Computed values

When NiCo2Si2 (P3m1) (on the lattice of NiCo2Ge2) is calculated with DFT (PBEsol), the calculated band gap is 0.00 eV.